Within HISS+SOC, the (100) surface of CsAc2F7 in Cmmm (7.8 Å film) is found to have an electron affinity (EA) of 1.23 eV.

Within r²SCAN, the (11-20) surface of MgCdZn2Te4 in P3m1 (11.0 Å film) is found to have an electron affinity (EA) of 3.33 eV.

The point defect V(Ga)⁰ (site 1 of 3) in a sheet of InGa3Se4 (32-atom cell) was studied in HISS, where its electron affinity (EA) equals 6.23 eV.

An isolated sheet of In2TeS in #160 (2 layers) was studied in rVV10 (remark: doubtful), where its electron affinity (EA) equals 5.61 eV.

A film, in (11-20) orientation, of Rb3HCl2 (about 9 Å thick ({110} on the underlying cubic axes), with Cs for the outermost Rb) was studied in HSE06, where its electron affinity (EA) equals 0.78 eV.

An isolated sheet of MnS2 was studied in mBEEF, where its electron affinity (EA) equals 5.62 eV.

Within HSE12+SOC, a (10-10)-oriented Ba2MgF6 surface in #164 (9.9 Å film) is found to have an electron affinity (EA) of 0.47 eV.

The (110) surface of Ga2SnTe in I-42d (8.7 Å film) was studied in r²SCAN, where its electron affinity (EA) equals 3.98 eV.

The (010) surface of BaC2 in C2/c (9.4 Å film) was studied in mBEEF, where its electron affinity (EA) equals 1.84 eV.

Within PBEsol, a (100)-oriented RbKCaH4 surface in #107 (6.6 Å film) is found to have an electron affinity (EA) of 0.95 eV.

The (101) surface of MgTaN2 in I41/amd (3.8 Å film) was studied in r²SCAN, where its electron affinity (EA) equals 3.01 eV.

Within PBEsol, a (100)-oriented BeHgS2 surface in #33 (6.4 Å film) is found to have an electron affinity (EA) of 4.17 eV.

The (010) surface of SrYAgSTe2 in Cmcm (7.1 Å film) was studied in HISS, where its electron affinity (EA) equals 2.43 eV.

a (10-10)-oriented KRhSe2 surface in #164 (16.5 Å film) was studied in HSE06, where its electron affinity (EA) equals 2.36 eV.

The (110) surface of K2MnHgCl6 in P-1 (3.6 Å film) was studied in HISS (remark: not the ground state), where its electron affinity (EA) equals 2.89 eV.

a (100)-oriented RbKSc2As2O surface in #107 (4.3 Å film) was studied in HSE06, where its electron affinity (EA) equals 1.33 eV.